Calculated properties

1. Sr2FeSnO5 (space group Ima2): r2SCAN+U total magnetic moment per atom 0.00 μB per atom
2. Cu2UO2(PO4)2 (space group C2/m): r2SCAN density 4.97 g/cm^3, signed distance to the hull of all other phases (positive above) -41 meV per atom, E_coh 5.46 eV atom⁻¹